DFT results

According to RPBE, the orthorhombic Ti12Al7Si17 (001) surface (Amm2) (slab: large) has a RPBE-calculated hydrogen adsorption energy ΔE_H* of 0.08 eV.

At the RPBE level, the rhombohedral W2NiP4 (0001) surface (R-3m) shows a RPBE-calculated hydrogen adsorption energy ΔE_H* of -0.63 eV.

At the RPBE level, the tetragonal Fe7Cu6Si3 (001) surface (P4/mmm) shows a RPBE-calculated hydrogen adsorption energy ΔE_H* of -0.21 eV, a ΔE_ads(CH3) at the RPBE level of 0.34 eV and a RPBE adsorption energy of H relative to that of CH3 of -0.55 eV.

According to RPBE, the orthorhombic CoAs (011) surface (Pnma) (slab: large) has a RPBE-calculated hydrogen adsorption energy ΔE_H* of 0.01 eV, a RPBE-calculated sulfur adsorption energy ΔE_S* of -0.24 eV and a difference in energy of adsorption (H minus S) at the GGA-RPBE level of 0.25 eV.

According to RPBE, the (10-14) surface of Zr2CO (R-3m) (slab: large) has a RPBE-calculated hydrogen adsorption energy ΔE_H* of -0.28 eV.

At the RPBE level, the orthorhombic BiIrSe (001) surface (Pbca) shows a RPBE-calculated hydrogen adsorption energy ΔE_H* of 0.04 eV.

At the RPBE level, the (001) surface of Fe2CoNiAs8 (P-1) (slab: large) shows a RPBE-calculated hydrogen adsorption energy ΔE_H* of -0.02 eV, a RPBE-calculated oxygen adsorption energy ΔE_O* of 1.08 eV and a difference in energy of adsorption (H minus O) at the GGA-RPBE level of -1.10 eV.

According to RPBE, the tetragonal Zn2SnSiAs4 (001) surface (I-42m) (remark: relaxed again to a volume 11% larger than its try's) has a RPBE-calculated hydrogen adsorption energy ΔE_H* of 1.08 eV.

At the RPBE level, the tetragonal Pt5GaAs (001) surface (P4/mmm) shows a RPBE-calculated hydrogen adsorption energy ΔE_H* of -0.24 eV.

According to RPBE, the monoclinic AgReTe4 (100) surface (P2_1/c) (slab: large) has a RPBE-calculated hydrogen adsorption energy ΔE_H* of 0.31 eV, a RPBE-calculated chlorine adsorption energy ΔE_Cl* of -0.19 eV and a difference in energy of adsorption (H minus Cl) at the GGA-RPBE level of 0.50 eV.

At the RPBE level, the tetragonal BaMgSi (001) surface (P4/nmm) shows a RPBE-calculated hydrogen adsorption energy ΔE_H* of 0.36 eV, a RPBE-calculated oxygen adsorption energy ΔE_O* of -0.72 eV and a difference in energy of adsorption (H minus O) at the GGA-RPBE level of 1.09 eV.

According to RPBE, the (11-20) surface of PdPt3Bi4 (P-3m1) (slab: large) has a RPBE-calculated hydrogen adsorption energy ΔE_H* of -0.12 eV, a RPBE-calculated sulfur adsorption energy ΔE_S* of -0.28 eV and a difference in energy of adsorption (H minus S) at the GGA-RPBE level of 0.16 eV.

According to RPBE, cubic SnGe7 (P-43m) (remark: −0.28 eV and −0.45 eV on other faces) has a RPBE-calculated hydrogen adsorption energy ΔE_H* of -0.14 eV.

According to RPBE, the tetragonal Mn7Pd9 (111) surface (I4/mmm) has a RPBE-calculated hydrogen adsorption energy ΔE_H* of -0.33 eV.

At the RPBE level, the tetragonal LaB2C2 (001) surface (P4/mbm) (slab: large) shows a RPBE-calculated hydrogen adsorption energy ΔE_H* of -0.42 eV.

According to RPBE, the orthorhombic SiTe3 (010) surface (Pnma) (remark: relaxed again to a c axis 20% longer than its try's) has a RPBE-calculated hydrogen adsorption energy ΔE_H* of -0.37 eV.

According to RPBE, cubic LiRhCdSn (F-43m) has a RPBE-calculated hydrogen adsorption energy ΔE_H* of -0.10 eV.

At the RPBE level, the cubic Co28Al (110) surface (I-43m) shows a RPBE-calculated hydrogen adsorption energy ΔE_H* of -0.38 eV, a RPBE-calculated chlorine adsorption energy ΔE_Cl* of -1.38 eV and a difference in energy of adsorption (H minus Cl) at the GGA-RPBE level of 1.00 eV.

According to RPBE, the (001) surface of Pd5RhTe4 (P1) has a RPBE-calculated hydrogen adsorption energy ΔE_H* of 0.00 eV.

At the RPBE level, the cubic Mg3Pd20Si6 (111) surface (Fm-3m) shows a RPBE-calculated hydrogen adsorption energy ΔE_H* of -0.16 eV.

According to RPBE, the cubic Cu4Pd12Se3S4 (110) surface (I-43m) has a RPBE-calculated hydrogen adsorption energy ΔE_H* of -0.37 eV.

At the RPBE level, the hexagonal MnCoAs2 (10-13) surface (P-6m2) (slab: large) shows a RPBE-calculated hydrogen adsorption energy ΔE_H* of -0.11 eV, a RPBE-calculated sulfur adsorption energy ΔE_S* of -0.96 eV and a difference in energy of adsorption (H minus S) at the GGA-RPBE level of 0.85 eV.

At the RPBE level, the orthorhombic NiPd4Pt8Al (117) surface (Amm2) shows a RPBE-calculated hydrogen adsorption energy ΔE_H* of -0.48 eV, a ΔE_ads(OH) at the RPBE level of 0.10 eV and a RPBE adsorption energy of H relative to that of OH of -0.58 eV.

At the RPBE level, the cubic Pd7Te (111) surface (Fm-3m) shows a RPBE-calculated hydrogen adsorption energy ΔE_H* of -0.42 eV.

According to RPBE, the monoclinic Mg2FeTi3N6 (311) surface (C2/m) (slab: large) has a RPBE-calculated hydrogen adsorption energy ΔE_H* of -0.54 eV, a ΔE_ads(OH) at the RPBE level of 0.80 eV and a RPBE adsorption energy of H relative to that of OH of -1.34 eV.

According to RPBE, the trigonal Fe2Co3Ga (10-12) surface (P-3m1) has a RPBE-calculated hydrogen adsorption energy ΔE_H* of -0.59 eV, a RPBE-calculated nitrogen adsorption energy ΔE_N* of -0.52 eV and a difference in energy of adsorption (H minus N) at the GGA-RPBE level of -0.08 eV.

According to RPBE, the orthorhombic YbNiInGa (001) surface (Pnma) has a RPBE-calculated hydrogen adsorption energy ΔE_H* of -0.10 eV.

According to RPBE, the orthorhombic Ni3SbAs (211) surface (Amm2) has a RPBE-calculated hydrogen adsorption energy ΔE_H* of 0.16 eV, a RPBE-calculated oxygen adsorption energy ΔE_O* of 1.06 eV and a difference in energy of adsorption (H minus O) at the GGA-RPBE level of -0.91 eV.

According to RPBE, rhombohedral Mo3NiGe3Si (R3) (slab: large) has a RPBE-calculated hydrogen adsorption energy ΔE_H* of -0.15 eV, a RPBE-calculated nitrogen adsorption energy ΔE_N* of -0.35 eV and a difference in energy of adsorption (H minus N) at the GGA-RPBE level of 0.20 eV.

At the RPBE level, the tetragonal NaCrAs (001) surface (P4/nmm) shows a RPBE-calculated hydrogen adsorption energy ΔE_H* of 0.55 eV, a ΔE_ads(OH) at the RPBE level of -0.08 eV and a RPBE adsorption energy of H relative to that of OH of 0.64 eV.

According to RPBE, the (01-12) surface of Li4Pd2SnGe (R3m) has a RPBE-calculated hydrogen adsorption energy ΔE_H* of -0.28 eV.

At the RPBE level, C54 TiSi2 (Fddd) shows a RPBE-calculated hydrogen adsorption energy ΔE_H* of -0.10 eV.